Within r2SCAN on HSE06 geometries, a nearest-neighbor C_N–Mg_Al pair in wurtzite AlN (charge -1, spin 1/2, about C3v symmetry, nucleus: N with 3 Al at 1.84 to 1.86 Å and 1 Mg at 2.01 Å, 3.34 Å from the atom with the most spin, mean of 3 alike) is found to have a ¹⁴N nuclear quadrupole coupling constant of -0.54 MHz and a site spin magnetisation (Voronoi-cell integration) of 0.025 electrons.